TiSiC2 (space group P-4m2), neutral Si vacancy (V(Si)), 32-atom host supercell by r²SCAN (remark: doubtful: the moment doesn't fit the electron count, so bands are partly filled on this k-mesh) → net spin magnetization integrated over the cell 2.667 μB, maximum local spin moment 0.314 μB
LuF3 (space group Pm-3m), neutral Cu in an interstitial position (Cu(i)), 32-atom host supercell by r2SCAN+D3(BJ) → net spin magnetization integrated over the cell 1 μB, maximum local spin moment 0.559 μB
MnCr2TeO8 (space group Cmmm), neutral O vacancy (V(O)) (next to 2 Cr and 1 Mn), 24-atom host supercell by HISS (remark: not the ground state) → net spin magnetization integrated over the cell 18 μB, maximum local spin moment 3.365 μB
ScGa3Al3N7 (space group Cm), Zn atom occupying an Al lattice site (Zn(Al)) (site 2 of 3), sublattice concentration 1/9 by SOGGA → net spin magnetization integrated over the cell 0.984 μB, maximum local spin moment 0.190 μB
chalcopyrite CuAlS2, Sb atom occupying a S lattice site (Sb(S)), sublattice concentration 1/16 by PBEsol (remark: doubtful) → net spin magnetization integrated over the cell 0.104 μB, maximum local spin moment 0.022 μB
BaBr2F8 (space group I-4), S atom occupying a F lattice site (S(F)) (site 2 of 4), sublattice concentration 1/32 by MS1 → net spin magnetization integrated over the cell 1.002 μB, maximum local spin moment 0.472 μB
Ga2Al4P3Sb3 (space group P-4m2), neutral P on the Al site (P(Al)) (site 1 of 2), 24-atom host supercell by HSE06 (remark: doubtful) → net spin magnetization integrated over the cell 0.500 μB, maximum local spin moment 0.070 μB
CuHgF5 (space group P-1), neutral Hg vacancy (V(Hg)), 28-atom host supercell by mBEEF → net spin magnetization integrated over the cell 0.000 μB, maximum local spin moment 1.062 μB
InGa3Al4Se8 (space group P3m1), Pb atom occupying a Ga lattice site (Pb(Ga)) (site 3 of 3), sublattice concentration 1/9 by rVV10 (remark: doubtful) → net spin magnetization integrated over the cell 0.250 μB, maximum local spin moment 0.032 μB
I (space group C2), neutral vacancy (V(I)) (site 3 of 4), 24-atom host supercell by r2SCAN+D3(BJ) → net spin magnetization integrated over the cell 1 μB, maximum local spin moment 0.124 μB
FeCoNiAl (space group F-43m), neutral Co vacancy (V(Co)), 32-atom host supercell by PBEsol (remark: doubtful) → net spin magnetization integrated over the cell 33.9 μB
AgAlO2 (space group P63/mmc), Pt substituting for Ag, 1 in 8 by r²SCAN (remark: doubtful) → net spin magnetization integrated over the cell 0.250 μB, maximum local spin moment 0.103 μB
Pb2SeTe (space group P4/nmm), neutral Pb on the Se site (Pb(Se)), 32-atom host supercell by mTASK (remark: doubtful: the moment doesn't fit the electron count, so bands are partly filled on this k-mesh) → net spin magnetization integrated over the cell 2.132 μB, maximum local spin moment 0.405 μB
K2TlFeO4 (space group I-4), Pb substituting for Fe, 1 in 4 by r²SCAN (remark: not the ground state; doubtful) → net spin magnetization integrated over the cell 14.07 μB
SnGe2Si3N8 (space group Imm2), neutral N vacancy (next to 2 Ge and 2 Si), 28-atom cell by N12 (remark: doubtful) → net spin magnetization integrated over the cell 0.408 μB, maximum local spin moment 0.070 μB
HgZnSTe (space group P-4m2), As substituting for Te (next to 4 Hg), 1 in 8 by r²SCAN (remark: doubtful) → net spin magnetization integrated over the cell 0.365 μB, maximum local spin moment 0.096 μB
Mo2SSeTe2 (space group P1), P substituting for Se, 1 in 6 by r2SCANh (remark: doubtful: the k-mesh, or the interpolation on it, may be too coarse) → net spin magnetization integrated over the cell 0.000 μB, maximum local spin moment 0.000 μB
titanite-type CaGe2O5 (space group C2/c), Ir atom occupying a Ca lattice site (Ir(Ca)), sublattice concentration 1/4 by Hartree-Fock → net spin magnetization integrated over the cell 1 μB, maximum local spin moment 0.677 μB
orthorhombic Ca3Mn2O7 (space group Cmc2_1), Al atom occupying a Mn lattice site (Al(Mn)), Al doping level: 12.5% by r²SCAN (remark: not the ground state) → net spin magnetization integrated over the cell 20 μB, maximum local spin moment 2.579 μB
Rb3MnH5 (space group I4/mcm), neutral H vacancy (V(H)) (1-fold site), 36-atom host supercell by PBEsol (remark: not the ground state) → net spin magnetization integrated over the cell 19 μB, maximum local spin moment 3.439 μB
Cd3HgS4 (space group Pm), Mn atom occupying a Cd lattice site (Mn(Cd)) (site 2 of 3), sublattice concentration 1/12 by LDA → net spin magnetization integrated over the cell 5 μB, maximum local spin moment 4.611 μB
Zr2TiSiO8 (space group Cmm2), neutral Zr vacancy (V(Zr)) (site 2 of 2), 48-atom host supercell by optB88-vdW → net spin magnetization integrated over the cell 2.002 μB, maximum local spin moment 0.588 μB
Mg5Ni3O8 (space group R-3m), neutral Ni on the Mg site (Ni(Mg)) (site 1 of 3), 32-atom host supercell by PBEsol (remark: doubtful: two programs disagree under PBEsol) → net spin magnetization integrated over the cell 14 μB
HfGeO4 (space group I4_1/a), Li atom occupying a Ge lattice site (Li(Ge)), sublattice concentration 1/8 by PBEsol+SOC → net spin magnetization integrated over the cell 2.999 μB, maximum local spin moment 0.404 μB, magnitude of the largest atomic orbital magnetic moment 0.002 μB